cubic perovskite CdCl₃Cs, Vac_Cs⁰ center, 35-atom cell; HSE06 hybrid DFT (remark: doubtful); total magnetic moment per cell: 0.250 μ_B; largest local magnetic moment (spin contribution): 0.010 μ_B
CoHoIn₅ in P4/mmm, No. 123, Ni_Co center, 1 in 4; r²SCAN+SOC; total magnetic moment per cell: 13.83 μ_B; largest local magnetic moment (spin contribution): 3.483 μ_B; magnitude of the largest atomic orbital magnetic moment: 1.634 μ_B
GeHfNa₂Se₄ in P2/m, No. 10, In_Ge center, 1 in 4; HSE12 (remark: doubtful); total magnetic moment per cell: 0.000 μ_B; largest local magnetic moment (spin contribution): 0.000 μ_B
BC₄N₄Rb in I4₁/a, No. 88, Ge_B center, 1 in 4; GGA-PBEsol; total magnetic moment per cell: 1 μ_B
Br₃CsIn in R3̄, No. 148, Ge_In center (site 1 of 2), 1 in 6; GGA-PBEsol (remark: doubtful: the moment doesn't fit the electron count, so bands are partly filled on this k-mesh); total magnetic moment per cell: 0.513 μ_B; largest local magnetic moment (spin contribution): 0.053 μ_B
Rb5Co2O4 in P-1, Ni substituting for Co (3-fold site), 1 in 8; r2SCAN meta-GGA; total magnetic moment per cell: 19 μ_B; largest local magnetic moment (spin contribution): 2.345 μ_B
CoMg₂O₆W in R3, No. 146, Vac_O⁰ center (site 1 of 2), 40-atom cell; GGA-PBEsol; total magnetic moment per cell: 10 μ_B; largest local magnetic moment (spin contribution): 2.320 μ_B
CuHfPt₆ in P4/mmm, No. 123, Ni_Cu center, 1 in 4; r²SCAN+rVV10 (remark: doubtful); total magnetic moment per cell: 1.64 μ_B
SrAl2Te4 in Cccm, Sb substituting for Te (site 2 of 2), 1 in 24; SOGGA (remark: doubtful: the moment doesn't fit the electron count, so bands are partly filled on this k-mesh); total magnetic moment per cell: 0.516 μ_B; largest local magnetic moment (spin contribution): 0.112 μ_B
chalcopyrite As₂MgSi, Au_Si center, 10% Au; r²SCAN+D3(BJ)-ATM (remark: doubtful: the moment doesn't fit the electron count, so bands are partly filled on this k-mesh); total magnetic moment per cell: 0.751 μ_B; largest local magnetic moment (spin contribution): 0.098 μ_B
BaMoO₃ in R3̄m, No. 166, Vac_Mo⁰ center (site 1 of 2), 30-atom cell; r2SCAN meta-GGA (remark: doubtful); total magnetic moment per cell: 4 μ_B
InSbSe₃, Ti_In center in a sheet, 1 in 4; EV93 (remark: doubtful: the moment doesn't fit the electron count, so bands are partly filled on this k-mesh); total magnetic moment per cell: 0.779 μ_B; largest local magnetic moment (spin contribution): 0.636 μ_B
ClEuMoO₄ in C2/m, No. 12, Vac_Eu⁰ center, 28-atom cell; TASK; total magnetic moment per cell: 17 μ_B; largest local magnetic moment (spin contribution): 5.888 μ_B
BaCe₂S₅Zn in I4/mcm, No. 140, Se_S center (4-fold site), 1 in 20; HSEsol; total magnetic moment per cell: 8 μ_B; largest local magnetic moment (spin contribution): 0.970 μ_B
2H-Se₂W, Ce_W center, 1 in 8; rVV10 (remark: doubtful: the moment doesn't fit the electron count, so bands are partly filled on this k-mesh); total magnetic moment per cell: 1.062 μ_B; largest local magnetic moment (spin contribution): 0.151 μ_B
Ga₆InP₇ in R3, No. 146, Vac_Ga⁰ center (site 2 of 2), 28-atom cell; r2SCAN meta-GGA (remark: doubtful: the moment doesn't fit the electron count, so bands are partly filled on this k-mesh); total magnetic moment per cell: 2.785 μ_B; largest local magnetic moment (spin contribution): 0.391 μ_B
B₆Co₄O₁₃ in I4̄3m, No. 217, Bi_Co center, 1 in 8; r2SCAN meta-GGA (remark: not the ground state); total magnetic moment per cell: 20 μ_B; largest local magnetic moment (spin contribution): 2.569 μ_B
AlNbO₆Ti in Cc, No. 9, Cd_Al center, 1 in 4; BEEF-vdW; total magnetic moment per cell: 0.999 μ_B; largest local magnetic moment (spin contribution): 0.621 μ_B
B₄CuLi₆O₁₀ in P1, No. 1, Vac_Li⁰ center (site 6 of 6), 42-atom cell; r2SCAN meta-GGA; total magnetic moment per cell: 1 μ_B; largest local magnetic moment (spin contribution): 0.673 μ_B
InN₆Sc₂Y₃ in P3̄m1, No. 164, Vac_Y⁰ center (site 1 of 2), 48-atom cell; DFT-LDA (remark: doubtful: the moment doesn't fit the electron count, so bands are partly filled on this k-mesh); total magnetic moment per cell: 0.879 μ_B; largest local magnetic moment (spin contribution): 0.114 μ_B
CoPt₆Sn in P4/mmm, No. 123, Co_Sn⁰ center, 32-atom cell; r²SCAN+rVV10 (remark: doubtful); total magnetic moment per cell: 3.378 μ_B
Cd₆SSeTe₄ in P3m1, No. 156, Sb_Te center (site 3 of 4), 1 in 12; DFT-LDA (remark: doubtful: the moment doesn't fit the electron count, so bands are partly filled on this k-mesh); total magnetic moment per cell: 0.555 μ_B; largest local magnetic moment (spin contribution): 0.079 μ_B
O₄TiZn₂ in P4₃22, No. 95, Fe_Zn center (4-fold site), 1 in 8; r2SCAN meta-GGA; total magnetic moment per cell: 4 μ_B; largest local magnetic moment (spin contribution): 3.446 μ_B
AlSeAt in C2/m, neutral At interstitial, 36-atom cell; rVV10; total magnetic moment per cell: 1 μ_B; largest local magnetic moment (spin contribution): 0.259 μ_B
BMg₃N₃ in P4/mmm, No. 123, Hg_B center, 1 in 8; GGA-PBEsol (remark: doubtful); total magnetic moment per cell: 1 μ_B; largest local magnetic moment (spin contribution): 0.115 μ_B
F₆MgMnRb₂ in P4/mmm, No. 123, Rbᵢ⁰ center, 30-atom cell; optB86b-vdW+U (remark: not the ground state; doubtful: the moment doesn't fit the electron count, so bands are partly filled on this k-mesh); total magnetic moment per cell: 14.11 μ_B; largest local magnetic moment (spin contribution): 4.708 μ_B
Al₂N₃Sc in Cm, No. 8, Fᵢ⁰ center, 36-atom cell; GGA-PBEsol; total magnetic moment per cell: 0.999 μ_B; largest local magnetic moment (spin contribution): 0.097 μ_B
BaLa₂O₅Pd in P4/mbm, No. 127, In_Pd center, 1 in 4; r2SCAN meta-GGA; total magnetic moment per cell: 1 μ_B; largest local magnetic moment (spin contribution): 0.674 μ_B
LiNbO3-type LiO₃Ta, Nb_Li center, 1 in 8; GGA-PBEsol; total magnetic moment per cell: 2 μ_B; largest local magnetic moment (spin contribution): 0.734 μ_B
monoclinic AlNbO₄, Mn_Al center, 1 in 6; r2SCAN meta-GGA; total magnetic moment per cell: 4 μ_B; largest local magnetic moment (spin contribution): 3.389 μ_B
anti-B-sesquioxide-type Mg3N2 in C2/m, neutral N vacancy (site 2 of 3), 45-atom cell; MGGAC; total magnetic moment per cell: 1.006 μ_B; largest local magnetic moment (spin contribution): 0.062 μ_B
melilite-type Ba₂Ge₂MgO₇, In_Ge center, 1 in 4; r²SCAN+rVV10; total magnetic moment per cell: 1 μ_B; largest local magnetic moment (spin contribution): 0.324 μ_B